Calculated properties

Y<sub>5</sub>ScIr<sub>3</sub>Pd<sub>3</sub> intermetallic (Imm2) by MACE-MPA-0 (machine-learned potential) (remark: without LO-TO splitting) -> top zone-centre optical mode 195 cm^-1
Ti3CrTe6 (R-3) by PET-OMat-S (machine-learned potential) (remark: without LO-TO splitting) -> top zone-centre optical mode 259 cm^-1
cadmium beryllium telluride (Cd<sub>3</sub>Be<sub>2</sub>Te<sub>5</sub>) (Imm2) by DFT (PBEsol) (remark: without LO-TO splitting) -> top zone-centre optical mode 449 cm^-1
C9H7As3 (P-1), at 1 GPa by MACE-MPA-0+D3(BJ) (machine-learned potential) (remark: without LO-TO splitting) -> top zone-centre optical mode 3120 cm^-1